DFT results

* Li2ZnSnS4 (space group Pmn21): r2SCAN+rVV10 bulk modulus B0 45 GPa
* (010) Sc2ZnTe surface (space group Cmcm): r²SCAN work function 3.91 eV
* BaLaInHfO6 (space group Pc): r²SCAN ρ_calc 7.72 g/cc, signed distance to the hull of all other phases (positive above) 30 meV atom⁻¹, cohesive energy per atom 6.37 eV per atom
* YCu3Al4O12 (space group Im-3), neutral oxygen vacancy defect (Vac_{O}): r²SCAN net magnetic moment of the vacancy supercell relative to the pristine supercell 2 μB